Relaxed structures from a DFT study of the reaction O-AlH2(NEtMe2)* + H2O → O-AlH(OH)(NEtMe2)* + H2 (co-reactant's ligand exchange; following O-H* + AlH3(NEtMe2) → O-AlH2(NEtMe2)* + H2; the grafted Al is bonded to one O of the surface) on α-cristobalite SiO2(101) with 4.9 single silanols per nm²

They can include metastable forms, forms that only their symmetry keeps from distorting, and reference structures, such as a clean host or a free molecule. Many lattices were held, and may come from another functional. Learned potentials proposed many of the starting structures, and made any amorphous part.

A slab (1 Al, 4 C, 28 H, 1 N, 64 O and 32 Si atoms), relaxed in r2SCAN+rVV10 with the first 40 atoms held:
130
Lattice="12.8567 0 0 -2.0524 12.6918 0 0 0 25" pbc="T T F"
H 7.08 2.814 6
H 3.353 5.987 6
H -0.375 9.16 6
H 8.755 12.333 6
H 1.73 0.184 6.474
H 10.859 3.357 6.474
H 7.132 6.53 6.474
H 3.405 9.703 6.474
O 5.86 1.102 7.332
O 2.133 4.275 7.332
O 11.262 7.448 7.332
O 7.535 10.621 7.332
Si 6.589 2.542 7.355
Si 2.862 5.715 7.355
Si -0.866 8.888 7.355
Si 8.264 12.061 7.355
Si 2.254 0.295 7.843
O 9.267 0.518 7.774
Si 11.383 3.467 7.843
O 5.539 3.691 7.774
Si 7.656 6.64 7.843
O 1.812 6.864 7.774
Si 3.929 9.813 7.843
O 10.941 10.037 7.774
O 0 2.816 7.898
O 9.129 5.989 7.898
O 5.402 9.162 7.898
O 1.675 12.335 7.898
Si 5.232 0.017 8.345
O 2.383 1.84 8.29
Si 1.505 3.19 8.345
O 11.512 5.013 8.29
Si 10.634 6.363 8.345
O 7.785 8.186 8.29
Si 6.907 9.536 8.345
O 4.058 11.358 8.29
O 7.806 2.577 8.414
O 4.078 5.75 8.414
O 0.351 8.923 8.414
O 9.481 12.096 8.414
Si 10.777 11.239 8.847
Si 9.109 1.721 8.853
O 10.409 2.678 8.865
Si 5.378 4.892 8.856
O 6.682 5.846 8.866
Si 1.649 8.064 8.852
O 2.954 9.018 8.867
O -0.774 12.19 8.868
O 5.241 0.644 9.837
O 1.531 3.842 9.816
O 10.679 7.008 9.821
O 6.926 10.165 9.832
O 1.44 7.475 10.342
O 10.533 10.661 10.336
O 8.946 1.155 10.358
O 5.186 4.326 10.359
O 0.139 2.114 11.219
O 9.221 5.318 11.199
Si 4.608 0.372 11.3
Si 0.881 3.557 11.257
Si 10.002 6.736 11.251
O 5.494 8.487 11.252
Si 6.277 9.906 11.285
O 1.768 11.649 11.251
O -0.174 4.73 11.612
O 8.976 7.932 11.59
O 5.265 11.107 11.649
O 3.591 1.574 11.68
Si 9.424 1.364 11.894
Si 5.671 4.519 11.895
Si 1.93 7.67 11.873
Si 11.067 10.825 11.852
O -0.325 10.177 11.999
O 7.151 3.915 12.117
O 3.403 7.047 12.084
O 10.901 0.761 12.151
O 9.538 2.93 12.283
O 5.785 6.08 12.298
O 2.046 9.223 12.278
O -1.657 12.381 12.278
O 5.783 0.383 12.41
Si 12.46 1.096 12.369
O 2.048 3.603 12.369
Si 8.694 4.302 12.355
O 11.155 6.744 12.389
Si 4.934 7.452 12.375
O 7.45 9.908 12.403
Si 1.201 10.605 12.364
Si -0.384 5.873 12.74
O 8.371 0.586 12.832
Si 3.354 2.737 12.785
O 0.89 6.864 12.825
Si 8.768 9.042 12.752
O 10.042 10.042 12.838
Si 5.072 12.248 12.791
O 4.641 3.717 12.851
O -0.125 1.788 13.825
O 8.909 5.037 13.802
O 5.064 8.146 13.844
O 1.318 11.254 13.805
H 0.814 1.852 14.076
H 9.812 4.988 14.149
O 2.914 2.134 14.226
O -0.728 5.174 14.175
H 8.667 7.346 14.197
H 5.955 8.21 14.211
O 8.495 8.298 14.175
H -0.374 4.288 14.321
H 4.649 10.681 14.349
O 4.931 11.598 14.267
H 3.446 1.475 14.718
H -0.845 9.892 14.759
H -1.073 12.158 14.854
H 1.227 8.647 15.398
Al 1.744 11.482 15.458
H -0.22 7.659 15.586
H 3.933 0.357 15.813
C -0.606 9.74 15.814
C -0.992 12.109 15.94
C 0.303 8.538 15.969
H 2.792 10.487 16.115
H 1.423 0.374 16.318
H 11.3 9.583 16.341
N -0.035 11.037 16.307
H 10.877 11.896 16.366
H 0.564 8.336 17.01
C 0.132 11.016 17.775
H 0.848 10.245 18.056
H 0.515 11.985 18.102
H -0.83 10.825 18.264

A slab (1 Al, 4 C, 28 H, 1 N, 64 O and 32 Si atoms), relaxed in r2SCAN+rVV10 with the first 40 atoms held:
130
Lattice="12.8567 0 0 -2.0524 12.6918 0 0 0 25" pbc="T T F"
H 7.08 2.814 6
H 3.353 5.987 6
H -0.375 9.16 6
H 8.755 12.333 6
H 1.73 0.184 6.474
H 10.859 3.357 6.474
H 7.132 6.53 6.474
H 3.405 9.703 6.474
O 5.86 1.102 7.332
O 2.133 4.275 7.332
O 11.262 7.448 7.332
O 7.535 10.621 7.332
Si 6.589 2.542 7.355
Si 2.862 5.715 7.355
Si -0.866 8.888 7.355
Si 8.264 12.061 7.355
Si 2.254 0.295 7.843
O 9.267 0.518 7.774
Si 11.383 3.467 7.843
O 5.539 3.691 7.774
Si 7.656 6.64 7.843
O 1.812 6.864 7.774
Si 3.929 9.813 7.843
O 10.941 10.037 7.774
O 0 2.816 7.898
O 9.129 5.989 7.898
O 5.402 9.162 7.898
O 1.675 12.335 7.898
Si 5.232 0.017 8.345
O 2.383 1.84 8.29
Si 1.505 3.19 8.345
O 11.512 5.013 8.29
Si 10.634 6.363 8.345
O 7.785 8.186 8.29
Si 6.907 9.536 8.345
O 4.058 11.358 8.29
O 7.806 2.577 8.414
O 4.078 5.75 8.414
O 0.351 8.923 8.414
O 9.481 12.096 8.414
Si 10.773 11.237 8.845
Si 9.105 1.72 8.851
O 10.409 2.674 8.866
Si 5.381 4.894 8.851
O 6.683 5.849 8.866
Si 1.65 8.067 8.855
O 2.956 9.017 8.866
O -0.775 12.187 8.869
O 5.262 0.641 9.836
O 1.535 3.792 9.844
O 10.686 7.008 9.821
O 6.946 10.171 9.826
O 8.895 1.155 10.347
O 10.502 10.64 10.32
O 5.202 4.331 10.355
O 1.455 7.508 10.362
O 9.281 5.28 11.199
O 5.496 8.49 11.225
O 1.765 11.654 11.225
Si 4.619 0.369 11.294
O 0.091 2.132 11.299
Si 0.903 3.531 11.304
Si 10.026 6.716 11.256
Si 6.286 9.906 11.268
O -0.1 4.756 11.644
O 8.969 7.885 11.603
O 5.271 11.105 11.619
O 3.619 1.586 11.659
Si 11.052 10.798 11.829
Si 9.413 1.328 11.872
Si 5.704 4.534 11.881
Si 1.937 7.717 11.895
O -0.335 10.145 11.925
O 10.876 0.675 12.041
O 7.183 3.93 12.105
O 3.41 7.094 12.121
O 9.556 2.887 12.286
O 5.799 6.096 12.287
O 2.041 9.269 12.324
Si 1.159 10.638 12.341
O -1.664 12.351 12.25
O 5.78 0.357 12.422
Si 12.414 1.04 12.379
O 2.066 3.54 12.428
Si 8.735 4.273 12.353
O 11.179 6.745 12.393
Si 4.954 7.469 12.366
O 7.449 9.888 12.395
Si 8.763 9.016 12.745
O 8.364 0.569 12.833
Si 3.415 2.724 12.795
O 4.678 3.737 12.838
Si -0.35 5.895 12.763
O 10.045 10.001 12.824
Si 5.074 12.222 12.783
O 0.902 6.916 12.857
O 8.95 5.005 13.802
O 5.133 8.178 13.83
O 1.194 11.331 13.765
O -0.247 1.668 13.863
H 9.852 4.953 14.151
O -0.696 5.202 14.2
H 8.675 7.34 14.214
H 6.042 8.223 14.16
O 8.466 8.284 14.173
H 4.772 10.56 14.223
O 4.956 11.507 14.232
O 3.164 2.081 14.264
H -0.282 4.35 14.383
H 0.285 1.125 14.473
H -0.753 9.321 14.567
H 3.907 1.749 14.778
H 1.461 8.937 14.934
Al 0.594 11.915 15.272
H -0.912 12.482 15.292
C -0.898 9.495 15.635
H 11.1 10.152 15.771
H 3.056 10.649 15.876
C 1.458 9.184 15.998
H -1.084 8.535 16.131
H 3.569 8.977 16.127
H 3.714 0.015 16.155
N 0.317 10.132 16.202
C 2.816 9.721 16.4
H 1.22 8.263 16.548
H 2.899 9.901 17.473
C 0.094 10.392 17.639
H -0.759 11.064 17.749
H 0.973 10.869 18.069
H -0.116 9.454 18.167

A slab (1 Al, 4 C, 28 H, 1 N, 64 O and 32 Si atoms), relaxed in r2SCAN+rVV10 with the first 40 atoms held:
130
Lattice="12.8567 0 0 -2.0524 12.6918 0 0 0 25" pbc="T T F"
H 7.08 2.814 6
H 3.353 5.987 6
H -0.375 9.16 6
H 8.755 12.333 6
H 1.73 0.184 6.474
H 10.859 3.357 6.474
H 7.132 6.53 6.474
H 3.405 9.703 6.474
O 5.86 1.102 7.332
O 2.133 4.275 7.332
O 11.262 7.448 7.332
O 7.535 10.621 7.332
Si 6.589 2.542 7.355
Si 2.862 5.715 7.355
Si -0.866 8.888 7.355
Si 8.264 12.061 7.355
Si 2.254 0.295 7.843
O 9.267 0.518 7.774
Si 11.383 3.467 7.843
O 5.539 3.691 7.774
Si 7.656 6.64 7.843
O 1.812 6.864 7.774
Si 3.929 9.813 7.843
O 10.941 10.037 7.774
O 0 2.816 7.898
O 9.129 5.989 7.898
O 5.402 9.162 7.898
O 1.675 12.335 7.898
Si 5.232 0.017 8.345
O 2.383 1.84 8.29
Si 1.505 3.19 8.345
O 11.512 5.013 8.29
Si 10.634 6.363 8.345
O 7.785 8.186 8.29
Si 6.907 9.536 8.345
O 4.058 11.358 8.29
O 7.806 2.577 8.414
O 4.078 5.75 8.414
O 0.351 8.923 8.414
O 9.481 12.096 8.414
Si 10.773 11.237 8.844
Si 9.105 1.72 8.85
O 10.409 2.674 8.866
Si 5.381 4.894 8.851
O 6.683 5.849 8.866
Si 1.65 8.067 8.856
O 2.957 9.016 8.866
O -0.775 12.186 8.869
O 5.27 0.644 9.835
O 1.537 3.791 9.845
O 10.69 7.005 9.823
O 6.942 10.167 9.828
O 8.896 1.154 10.347
O 10.493 10.64 10.317
O 5.201 4.33 10.354
O 1.45 7.512 10.364
O 9.287 5.273 11.197
O 5.504 8.483 11.238
O 1.778 11.642 11.202
Si 4.625 0.36 11.289
O 0.094 2.125 11.293
Si 0.908 3.523 11.306
Si 10.031 6.71 11.257
Si 6.291 9.901 11.275
O 8.974 7.877 11.606
O 5.274 11.098 11.63
O 3.619 1.572 11.656
O -0.094 4.746 11.654
Si 11.054 10.793 11.821
Si 9.416 1.325 11.871
Si 5.705 4.527 11.88
Si 1.936 7.716 11.896
O -0.331 10.143 11.896
O 10.878 0.67 12.038
O 7.186 3.926 12.099
O 3.407 7.089 12.111
O -1.662 12.344 12.248
O 9.561 2.884 12.287
O 5.794 6.088 12.293
O 2.038 9.267 12.333
Si 1.158 10.639 12.321
O 5.779 0.344 12.423
Si 12.416 1.034 12.374
O 2.07 3.524 12.431
Si 8.737 4.268 12.351
O 11.184 6.735 12.395
Si 4.95 7.462 12.372
O 7.46 9.884 12.396
Si 8.771 9.009 12.748
O 8.366 0.57 12.833
Si 3.42 2.709 12.793
O 4.683 3.722 12.834
Si -0.345 5.888 12.769
O 10.056 9.994 12.822
Si 5.079 12.22 12.789
O 0.904 6.913 12.861
O 1.183 11.354 13.735
O 8.947 5.002 13.8
O 5.104 8.162 13.841
O -0.244 1.666 13.857
H 9.846 4.947 14.156
O -0.682 5.202 14.212
H 8.674 7.335 14.215
H 6.008 8.243 14.176
O 8.483 8.283 14.179
O 4.98 11.524 14.247
O 3.185 2.062 14.264
H 4.666 10.613 14.265
H -0.284 4.34 14.386
H -0.369 9.083 14.405
H 0.274 1.116 14.472
H 3.946 1.752 14.765
H 1.932 9.343 15.044
H 11.233 9.951 15.314
Al 0.573 11.886 15.259
H -0.932 12.455 15.279
C -0.731 9.33 15.404
H -0.989 8.406 15.929
H 0.978 7.284 16.099
C 1.629 9.362 16.095
N 0.315 10.082 16.139
H 1.653 12.601 16.192
H 2.648 7.556 16.572
H 2.343 9.998 16.628
C 1.634 7.953 16.659
C -0.131 10.317 17.528
H -1.039 10.923 17.505
H 1.357 7.921 17.715
H -0.349 9.375 18.039
H 0.647 10.859 18.069

A slab (1 Al, 4 C, 28 H, 1 N, 64 O and 32 Si atoms), relaxed in r2SCAN+rVV10 with the first 40 atoms held:
130
Lattice="12.8567 0 0 -2.0524 12.6918 0 0 0 25" pbc="T T F"
H 7.08 2.814 6
H 3.353 5.987 6
H -0.375 9.16 6
H 8.755 12.333 6
H 1.73 0.184 6.474
H 10.859 3.357 6.474
H 7.132 6.53 6.474
H 3.405 9.703 6.474
O 5.86 1.102 7.332
O 2.133 4.275 7.332
O 11.262 7.448 7.332
O 7.535 10.621 7.332
Si 6.589 2.542 7.355
Si 2.862 5.715 7.355
Si -0.866 8.888 7.355
Si 8.264 12.061 7.355
Si 2.254 0.294 7.843
O 9.266 0.518 7.774
Si 11.383 3.467 7.843
O 5.539 3.691 7.774
Si 7.656 6.64 7.843
O 1.812 6.864 7.774
Si 3.929 9.813 7.843
O 10.942 10.037 7.774
O 0 2.816 7.898
O 9.129 5.989 7.898
O 5.402 9.162 7.898
O 1.675 12.335 7.898
Si 5.232 0.017 8.345
O 2.383 1.84 8.29
Si 1.505 3.19 8.345
O 11.512 5.013 8.29
Si 10.634 6.363 8.345
O 7.785 8.186 8.29
Si 6.907 9.536 8.345
O 4.058 11.358 8.29
O 7.806 2.577 8.414
O 4.078 5.75 8.414
O 0.351 8.923 8.414
O 9.48 12.096 8.414
Si 5.38 4.893 8.848
Si 10.774 11.238 8.848
Si 9.107 1.72 8.85
O 10.41 2.676 8.866
O 6.681 5.85 8.866
Si 1.649 8.065 8.851
O 2.955 9.017 8.868
O -0.773 12.187 8.869
O 5.258 0.651 9.829
O 1.549 3.806 9.838
O 10.692 7.013 9.818
O 6.905 10.161 9.84
O 8.923 1.151 10.349
O 5.204 4.305 10.342
O 1.446 7.474 10.343
O 10.51 10.664 10.333
O 9.274 5.293 11.186
Si 4.63 0.376 11.289
O 0.157 2.088 11.257
Si 0.917 3.517 11.29
Si 10.036 6.72 11.254
O 5.516 8.509 11.329
Si 6.309 9.921 11.322
O 1.83 11.633 11.25
O -0.122 4.704 11.642
O 8.995 7.895 11.613
O 3.596 1.566 11.656
O 5.317 11.123 11.735
Si 11.094 10.796 11.834
Si 9.454 1.345 11.867
Si 5.723 4.509 11.861
Si 1.956 7.657 11.868
O -0.291 10.148 11.882
O 10.918 0.696 12.057
O 7.201 3.895 12.079
O 3.427 7.023 12.063
O 9.6 2.908 12.262
Si 8.744 4.273 12.335
O 5.829 6.07 12.25
O 2.064 9.208 12.292
Si 1.206 10.587 12.329
O -1.623 12.343 12.289
O 5.807 0.436 12.397
Si 12.462 1.038 12.368
O 2.073 3.542 12.423
O 11.197 6.724 12.383
Si 4.954 7.422 12.394
O 7.513 9.914 12.404
O 8.412 0.602 12.844
Si 3.421 2.721 12.781
O 4.697 3.713 12.821
Si -0.347 5.857 12.754
O 0.929 6.85 12.835
Si 8.811 9.022 12.764
O 10.106 9.991 12.837
Si 5.083 12.299 12.824
O -0.218 1.713 13.843
O 8.94 4.998 13.789
O 1.236 11.235 13.774
O 5.033 8 13.911
H 9.841 4.958 14.143
O -0.692 5.174 14.196
H 8.663 7.337 14.211
H 5.895 8.298 14.224
O 8.527 8.294 14.192
H 0.557 1.439 14.349
O 3.17 2.089 14.259
O 4.852 11.684 14.305
H -0.322 4.297 14.354
H 3.933 1.733 14.731
H 0.191 8.358 14.81
H 2.274 8.94 14.803
H 4.11 12.077 14.796
H -0.745 9.857 14.966
Al 1.297 11.792 15.389
C -0.377 8.98 15.504
H 3.579 9.852 15.553
H 2.641 12.676 15.626
H -1.25 8.405 15.821
C 2.674 9.277 15.756
H -0.041 12.348 16.052
H 2.923 8.411 16.379
N 1.68 10.132 16.454
C 0.423 9.364 16.733
H 0.711 8.47 17.302
H -0.183 9.997 17.386
H 3.199 11.066 17.581
C 2.248 10.561 17.752
H 1.557 11.249 18.243
H 2.41 9.69 18.396

A slab (1 Al, 4 C, 28 H, 1 N, 64 O and 32 Si atoms), relaxed in r2SCAN+rVV10 with the first 40 atoms held:
130
Lattice="12.8567 0 0 -2.0524 12.6918 0 0 0 27.5" pbc="T T F"
H 7.08 2.814 6
H 3.353 5.987 6
H -0.375 9.16 6
H 8.755 12.333 6
H 1.73 0.184 6.474
H 10.859 3.357 6.474
H 7.132 6.53 6.474
H 3.405 9.703 6.474
O 5.86 1.102 7.332
O 2.133 4.275 7.332
O 11.262 7.448 7.332
O 7.535 10.621 7.332
Si 6.589 2.542 7.355
Si 2.862 5.715 7.355
Si -0.866 8.888 7.355
Si 8.264 12.061 7.355
Si 2.254 0.295 7.843
O 9.267 0.518 7.773
Si 11.383 3.467 7.843
O 5.539 3.691 7.773
Si 7.656 6.64 7.843
O 1.812 6.864 7.773
Si 3.929 9.813 7.843
O 10.941 10.037 7.773
O 0 2.816 7.898
O 9.129 5.989 7.898
O 5.402 9.162 7.898
O 1.675 12.335 7.898
Si 5.232 0.017 8.345
O 2.383 1.84 8.29
Si 1.505 3.19 8.345
O 11.512 5.013 8.29
Si 10.634 6.363 8.345
O 7.785 8.186 8.29
Si 6.907 9.536 8.345
O 4.058 11.358 8.29
O 7.806 2.577 8.414
O 4.078 5.75 8.414
O 0.351 8.923 8.414
O 9.481 12.096 8.414
Si 10.777 11.239 8.847
Si 9.109 1.72 8.854
O 10.409 2.678 8.864
Si 5.378 4.892 8.855
O 6.682 5.847 8.866
Si 1.65 8.065 8.851
O 2.955 9.017 8.867
O -0.774 12.19 8.868
O 5.243 0.647 9.835
O 1.531 3.841 9.817
O 10.682 7.008 9.821
O 6.927 10.164 9.833
O 1.439 7.474 10.34
O 10.532 10.661 10.336
O 8.946 1.154 10.359
O 5.184 4.325 10.358
O 0.143 2.113 11.225
O 9.226 5.317 11.198
O 1.773 11.65 11.243
Si 4.611 0.373 11.298
Si 0.884 3.556 11.259
Si 10.007 6.735 11.252
O 5.498 8.488 11.259
Si 6.283 9.907 11.288
O -0.17 4.729 11.616
O 8.98 7.93 11.594
O 3.593 1.573 11.682
O 5.272 11.108 11.652
Si 9.426 1.364 11.894
Si 5.673 4.518 11.892
Si 1.932 7.67 11.87
Si 11.07 10.823 11.85
O -0.321 10.176 11.99
O 7.154 3.914 12.109
O 3.405 7.046 12.079
O 10.903 0.76 12.151
O 9.541 2.931 12.282
O 5.787 6.079 12.297
O 2.05 9.225 12.272
O -1.654 12.379 12.278
O 5.787 0.382 12.408
Si 12.461 1.093 12.372
O 2.053 3.604 12.37
Si 8.695 4.301 12.352
O 11.159 6.743 12.39
Si 4.935 7.45 12.376
O 7.457 9.908 12.404
Si 1.204 10.606 12.355
Si -0.379 5.874 12.743
O 8.374 0.588 12.836
Si 3.358 2.737 12.786
O 0.894 6.866 12.824
Si 8.774 9.041 12.755
O 10.049 10.039 12.84
Si 5.076 12.249 12.793
O 4.645 3.716 12.851
O -0.125 1.781 13.831
O 8.904 5.037 13.8
O 5.06 8.138 13.848
O 1.321 11.258 13.795
H 0.814 1.847 14.081
O 2.918 2.134 14.228
H 9.804 4.982 14.155
O -0.72 5.178 14.181
H 8.669 7.346 14.2
H 5.95 8.205 14.217
O 8.502 8.298 14.179
H -0.367 4.292 14.328
O 4.937 11.601 14.269
H 4.642 10.688 14.355
H 3.449 1.475 14.718
H -0.836 9.868 14.752
H -1.072 12.136 14.83
H 1.245 8.641 15.394
Al 1.746 11.481 15.449
H -0.195 7.644 15.592
H 3.932 0.353 15.813
C -0.594 9.725 15.808
C -0.996 12.092 15.917
C 0.323 8.53 15.968
H 2.797 10.485 16.101
H 1.411 0.362 16.291
H -1.543 9.565 16.337
N -0.032 11.028 16.293
H 10.874 11.875 16.339
H 0.589 8.337 17.009
C 0.13 11.019 17.762
H 0.85 10.254 18.049
H 0.506 11.992 18.082
H -0.831 10.824 18.25

A slab (1 Al, 4 C, 30 H, 1 N, 65 O and 32 Si atoms), relaxed in r2SCAN+rVV10 with the first 40 atoms held:
133
Lattice="12.8567 0 0 -2.0524 12.6918 0 0 0 27.5" pbc="T T F"
H 7.08 2.814 6
H 3.353 5.987 6
H -0.375 9.16 6
H 8.755 12.333 6
H 1.73 0.184 6.474
H 10.859 3.357 6.474
H 7.132 6.53 6.474
H 3.405 9.703 6.474
O 5.86 1.102 7.332
O 2.133 4.275 7.332
O 11.262 7.448 7.332
O 7.535 10.621 7.332
Si 6.589 2.542 7.355
Si 2.862 5.715 7.355
Si -0.866 8.888 7.355
Si 8.264 12.061 7.355
Si 2.254 0.294 7.843
O 9.266 0.518 7.774
Si 11.383 3.467 7.843
O 5.539 3.691 7.774
Si 7.656 6.64 7.843
O 1.812 6.864 7.774
Si 3.929 9.813 7.843
O 10.942 10.037 7.774
O 0 2.816 7.898
O 9.129 5.989 7.898
O 5.402 9.162 7.898
O 1.675 12.335 7.898
Si 5.232 0.017 8.345
O 2.383 1.84 8.29
Si 1.505 3.19 8.345
O 11.512 5.013 8.29
Si 10.634 6.363 8.345
O 7.785 8.186 8.29
Si 6.907 9.536 8.345
O 4.058 11.358 8.29
O 7.806 2.577 8.414
O 4.078 5.75 8.414
O 0.351 8.923 8.414
O 9.48 12.096 8.414
Si 5.382 4.897 8.847
Si 10.775 11.238 8.843
Si 9.107 1.72 8.852
O 10.411 2.673 8.868
O 6.683 5.852 8.865
Si 1.65 8.066 8.859
O 2.955 9.02 8.866
O -0.775 12.189 8.871
O 1.541 3.795 9.843
O 10.687 7.01 9.819
O 6.944 10.187 9.822
O 5.21 0.603 9.855
O 5.22 4.328 10.346
O 10.504 10.644 10.316
O 8.914 1.153 10.355
O 1.459 7.499 10.36
O 9.301 5.255 11.186
O 5.479 8.505 11.192
Si 4.612 0.379 11.343
O 0.16 2.083 11.291
Si 0.913 3.518 11.301
Si 10.032 6.699 11.252
Si 6.288 9.904 11.262
O 1.782 11.661 11.424
O -0.141 4.698 11.636
O 8.956 7.849 11.603
O 5.277 11.102 11.644
O 3.622 1.605 11.716
Si 11.075 10.761 11.82
Si 9.448 1.326 11.875
Si 5.73 4.561 11.865
Si 1.949 7.678 11.897
O -0.318 10.11 11.903
O 10.916 0.686 12.049
O 7.197 3.93 12.106
O 3.432 7.062 12.091
O 5.854 6.127 12.243
O 9.569 2.879 12.301
Si 4.966 7.474 12.34
O -1.645 12.307 12.285
O 5.839 0.438 12.406
Si 12.462 1.012 12.376
O 2.066 3.563 12.434
Si 8.75 4.269 12.355
O 11.189 6.73 12.383
O 2.043 9.218 12.354
O 7.452 9.872 12.387
Si 1.143 10.572 12.465
Si 8.759 8.988 12.736
O 8.425 0.538 12.847
Si 3.437 2.785 12.816
O 4.678 3.813 12.822
Si -0.355 5.856 12.751
O 0.93 6.828 12.831
O 10.049 9.963 12.793
Si 5.094 12.251 12.764
O 8.972 5.008 13.796
O 5.152 8.189 13.796
O -0.191 1.652 13.864
O 1.067 11.127 13.937
H 9.878 4.962 14.14
O -0.724 5.166 14.185
H 8.692 7.342 14.236
H 6.046 8.162 14.165
O 8.464 8.279 14.174
O 4.853 11.578 14.236
O 3.4 2.232 14.335
H 4.791 10.614 14.274
H 0.418 1.181 14.449
H -0.289 4.329 14.387
H 2.749 1.577 14.688
H -1.262 8.66 14.733
H 10.992 10.756 14.714
H 0.499 8.84 14.832
H 4.614 1.014 14.917
H 3.484 12.417 15.109
O 4.733 0.187 15.426
C -0.394 8.556 15.39
H 2.199 0.434 15.554
H -0.304 7.499 15.649
Al 1.075 11.73 15.581
C 10.922 11.111 15.737
H 10.748 12.188 15.734
H 10.066 10.621 16.222
N -0.688 10.828 16.461
C -0.524 9.363 16.664
H 1.893 10.868 16.659
H -1.382 9.009 17.257
H 0.377 9.241 17.271
H -0.889 12.532 17.682
C -0.768 11.453 17.794
H 0.155 11.249 18.341
H -1.621 11.05 18.355

A slab (1 Al, 4 C, 30 H, 1 N, 65 O and 32 Si atoms), relaxed in r2SCAN+rVV10 with the first 40 atoms held:
133
Lattice="12.8567 0 0 -2.0524 12.6918 0 0 0 27.5" pbc="T T F"
H 7.08 2.814 6
H 3.353 5.987 6
H -0.375 9.16 6
H 8.755 12.333 6
H 1.73 0.184 6.474
H 10.859 3.357 6.474
H 7.132 6.53 6.474
H 3.405 9.703 6.474
O 5.86 1.102 7.332
O 2.133 4.275 7.332
O 11.262 7.448 7.332
O 7.535 10.621 7.332
Si 6.589 2.542 7.355
Si 2.862 5.715 7.355
Si -0.866 8.888 7.355
Si 8.264 12.061 7.355
Si 2.254 0.294 7.843
O 9.266 0.518 7.774
Si 11.383 3.467 7.843
O 5.539 3.691 7.774
Si 7.656 6.64 7.843
O 1.812 6.864 7.774
Si 3.929 9.813 7.843
O 10.942 10.037 7.774
O 0 2.816 7.898
O 9.129 5.989 7.898
O 5.402 9.162 7.898
O 1.675 12.335 7.898
Si 5.232 0.017 8.345
O 2.383 1.84 8.29
Si 1.505 3.19 8.345
O 11.512 5.013 8.29
Si 10.634 6.363 8.345
O 7.785 8.186 8.29
Si 6.907 9.536 8.345
O 4.058 11.358 8.29
O 7.806 2.577 8.414
O 4.078 5.75 8.414
O 0.351 8.923 8.414
O 9.48 12.096 8.414
Si 10.775 11.238 8.846
Si 9.108 1.719 8.855
O 10.409 2.678 8.866
Si 5.378 4.892 8.856
O 6.681 5.847 8.865
Si 1.65 8.064 8.852
O 2.954 9.019 8.866
O -0.775 12.189 8.868
O 5.241 0.653 9.83
O 1.525 3.835 9.823
O 10.677 7.01 9.82
O 6.93 10.176 9.828
O 1.457 7.468 10.341
O 10.522 10.649 10.327
O 8.943 1.146 10.358
O 5.194 4.323 10.359
O 0.139 2.126 11.249
O 9.241 5.311 11.207
O 5.505 8.492 11.239
Si 4.605 0.399 11.295
Si 0.888 3.564 11.275
Si 10.01 6.736 11.255
Si 6.287 9.91 11.281
O 1.772 11.674 11.258
O -0.158 4.746 11.635
O 8.975 7.924 11.599
O 3.597 1.605 11.672
O 5.269 11.103 11.659
Si 11.077 10.815 11.834
Si 9.435 1.35 11.89
Si 5.686 4.521 11.892
Si 1.951 7.681 11.869
O -0.314 10.167 11.956
O 10.908 0.739 12.14
O 7.166 3.914 12.116
O 3.424 7.062 12.096
O 2.067 9.24 12.25
O -1.642 12.371 12.249
O 9.548 2.915 12.277
O 5.809 6.086 12.283
Si 1.201 10.608 12.349
O 5.798 0.421 12.389
Si 12.467 1.079 12.376
O 2.054 3.611 12.389
Si 8.711 4.291 12.357
O 11.166 6.759 12.389
Si 4.961 7.457 12.369
O 7.46 9.917 12.399
O 8.384 0.572 12.838
Si 3.367 2.748 12.804
Si -0.369 5.901 12.752
O 0.911 6.885 12.828
Si 8.775 9.045 12.751
O 10.057 10.036 12.832
Si 5.063 12.26 12.776
O 4.655 3.735 12.856
O 8.934 5.01 13.81
O 5.135 8.154 13.835
O 1.291 11.228 13.803
O -0.133 1.724 13.852
H 0.803 1.82 14.094
H 9.842 4.963 14.146
O 2.976 2.131 14.242
O -0.728 5.24 14.201
H 8.715 7.379 14.234
H 6.034 8.155 14.192
O 8.482 8.316 14.179
H 4.83 10.661 14.344
O 4.822 11.621 14.251
H -0.233 4.458 14.47
H 3.573 1.504 14.746
H 0.522 8.92 14.847
H -1.156 9.488 14.757
H -1.057 11.69 14.866
C -0.403 9.046 15.412
Al 1.918 11.421 15.39
O 4.363 0.415 15.664
H 5.3 0.629 15.682
H -0.755 8.048 15.687
H 1.526 0.406 15.797
H 1.476 3.524 15.921
C -0.849 12.058 15.868
H 2.844 10.298 16.024
H 0.89 3.672 16.361
N 0.238 11.267 16.49
H -1.756 12.002 16.481
C -0.184 9.842 16.683
H 0.601 9.372 17.282
H -1.102 9.86 17.288
H 2.848 0.193 17.722
C 0.528 11.835 17.828
H 1.366 11.296 18.273
H -0.351 11.734 18.475
